Computed values

1. MnNbMoO6 (P42nm): r2SCAN+U average volume per atom 11.6 Å3/atom
2. BaGa₂Sn₃ (P6/mmm, hexagonal): r²SCAN average volume per atom 28.3 Å3/atom
3. BiZrS₂ (C2/c, monoclinic): r²SCAN average volume per atom 24.6 Å3/atom
4. Hf₂CuAl₃ (P6₃/mmc, hexagonal): r²SCAN average volume per atom 16.4 Å3/atom